{"formula": "AuSbTe2", "sg": "R-3m", "xc": "r2SCAN+rVV10", "theoretical band-gap energy (incl. SOC) [eV]": 0.00}
{"formula": "SrTiSb2", "sg": "R-3m", "xc": "DFT-HSE06", "theoretical band-gap energy (incl. SOC) [eV]": 0.00}
{"formula": "K4AcPu3O12", "sg": "C2/m, No. 12", "xc": "r2SCAN+U", "theoretical band-gap energy (incl. SOC) [eV]": 0.98}
{"formula": "CaIn12Sn6", "sg": "R-3, No. 148", "xc": "DFT-r2SCAN", "theoretical band-gap energy (incl. SOC) [eV]": 0.00}
{"formula": "NdOs2B2", "sg": "Fddd, No. 70", "xc": "DFT-r2SCAN", "remark": "4f levels left out", "theoretical band-gap energy (incl. SOC) [eV]": 0.00}
{"formula": "Zr4Si3Sb5", "sg": "P-4m2", "xc": "DFT-r2SCAN", "theoretical band-gap energy (incl. SOC) [eV]": 0.00}
{"formula": "Fe2HfSb", "sg": "P63/mmc, No. 194", "xc": "DFT-r2SCAN", "theoretical band-gap energy (incl. SOC) [eV]": 0.00}
{"formula": "BaRh6Bi4", "sg": "P-6m2, No. 187", "xc": "DFT-r2SCAN", "theoretical band-gap energy (incl. SOC) [eV]": 0.00}
{"formula": "KNaCmTaO5", "sg": "P4/nmm", "xc": "DFT-r2SCAN", "theoretical band-gap energy (incl. SOC) [eV]": 2.72}
{"formula": "Al7BN8", "sg": "Cm", "xc": "DFT-HSE06", "theoretical band-gap energy (incl. SOC) [eV]": 5.08}
{"formula": "Y3Au4Ge4", "sg": "Immm, No. 71", "xc": "DFT-r2SCAN", "theoretical band-gap energy (incl. SOC) [eV]": 0.00}
{"formula": "Mg2In2Sn3", "sg": "Cmmm, No. 65", "xc": "DFT-r2SCAN", "theoretical band-gap energy (incl. SOC) [eV]": 0.00}
{"formula": "Sc4SbSe2S", "sg": "P2/m, No. 10", "xc": "DFT-r2SCAN", "theoretical band-gap energy (incl. SOC) [eV]": 0.00}
{"formula": "LuSc3(BO3)4", "sg": "P-1, No. 2", "xc": "DFT-HSE06", "theoretical band-gap energy (incl. SOC) [eV]": 6.25}
{"formula": "CrRhPt14", "sg": "P4/mmm", "xc": "DFT-r2SCAN", "theoretical band-gap energy (incl. SOC) [eV]": 0.00}